Computed values

| compound | system | functional | remark | electric quadrupole interaction constant C_Q(⁶⁷Zn) [MHz] |
|---|---|---|---|---|
| amorphous InGaZnO4 of low density (5.24 g/cm³) | Zn atom (bonded to 4 O; 3.96 Å from the defect) at an O vacancy holding one H (charge -1; as H on metal; the missing O was bonded to 1 Ga and 2 Zn; nearest metals Zn at 1.6 Å, Ga at 1.7 Å, Zn at 2.1 Å, Zn at 2.8 Å and Zn at 3.7 Å) | LAK on r2SCAN geometries | such values missed their lab check; a learned potential made the glass; it may ionize in a larger cell; metals trap two of the electrons, and in HSE06 such forms are almost never as stable as charge +1 | 22.1 |